Ta3Ca2C5 (space group P2/m, monoclinic) by DFT-r2SCAN => shear modulus G 112 GPa, Young's modulus 275 GPa
V5CoLu6O24 (space group F222, orthorhombic) by r2SCAN+U => shear modulus G 57 GPa, Young's modulus 152 GPa
BiKO3 (space group Pn-3, cubic) by DFT-r2SCAN => shear modulus G 32 GPa, Young's modulus 82 GPa
Ni3Ga3Ge2 (space group R3m) by DFT-r2SCAN => shear modulus G 63 GPa, Young's modulus 162 GPa
Al8Cu3Ni (space group Pm-3m, cubic) by DFT-r2SCAN => shear modulus G 59 GPa, Young's modulus 150 GPa
MgBi2Se4 (space group P4122, tetragonal) by DFT-r2SCAN => shear modulus G 25 GPa, Young's modulus 62 GPa
Zn2P2S6 (space group C2/m, monoclinic) by r2SCAN+rVV10 => shear modulus G 21 GPa, Young's modulus 52 GPa
Re3ZnN6 (space group P63/mcm, hexagonal) by DFT-PBEsol => shear modulus G 66 GPa, Young's modulus 177 GPa
MgGeO3 (space group Pnma, orthorhombic) by r2SCAN+rVV10 => shear modulus G 79 GPa, Young's modulus 199 GPa
Nb8Ba7K8PoS32 (space group P1, triclinic) by DFT-r2SCAN => shear modulus G 11 GPa, Young's modulus 29 GPa
VAl3O6 (space group C2, monoclinic) by r2SCAN+U => shear modulus G 95 GPa, Young's modulus 245 GPa
Co2Fe3Y (space group P6/mmm, hexagonal) by DFT-r2SCAN => shear modulus G 64 GPa, Young's modulus 167 GPa
Ca2HfTiO6 (space group Pc) by DFT-r2SCAN => shear modulus G 91 GPa, Young's modulus 229 GPa
HgSbAs (space group R3m) by r2SCAN+rVV10 => shear modulus G 10 GPa, Young's modulus 26 GPa
orthorhombic CoTe2 by DFT-r2SCAN => shear modulus G 45 GPa, Young's modulus 113 GPa
YZrPt2 (space group Amm2) by DFT-r2SCAN => shear modulus G 35.9 GPa, Young's modulus 99.3 GPa